Within DFT-r2SCAN, diffusion of interstitial Ni in zircon-type HfSiO₄ (path: the lowest for long-range travel along one line, charge +2) (remark: the supercell may bias an open shell's anisotropy; not checked against measurements) is found to have a strain derivative of the migration barrier for biaxial strain in the (001) plane (tensile positive) of -91 meV/% and a strain derivative of the migration barrier for uniaxial stress along [100] (tensile strain positive) of -43 meV/%.

Within DFT-PBEsol, Ru migration by the interstitial mechanism in cubic Y2O3 (Ia-3) (path: the lowest for long-range travel, charge +1) (remark: a change of spin could lower the barrier; the supercell may bias an open shell's anisotropy; not checked against measurements) is found to have a strain derivative of the migration barrier for biaxial strain in the (001) plane (tensile positive), minimum over orientations of -71 meV/%, a biaxial strain sensitivity of the activation energy for migration, (001) plane, tension positive, signed maximum over orientations of 18 meV/%, a lower limit over orientations of the slope of hopping barrier versus tensile strain, uniaxial loading along [110] of -78 meV/% and a maximum strain derivative of the migration barrier over orientations, uniaxial stress along [110] (tensile strain positive) of 80 meV/%.

Diffusion of interstitial Co in sinoite (Si₂N₂O) (path: the lowest for long-range travel along one line, charge +1) was studied in DFT-PBEsol (remark: a rival form or path lies close; the supercell may bias an open shell's anisotropy; not checked against measurements), where its strain derivative of the migration barrier for biaxial strain in the (001) plane (tensile positive) equals -112 meV/% and its strain derivative of the migration barrier for uniaxial stress along [100] (tensile strain positive) equals -16 meV/%.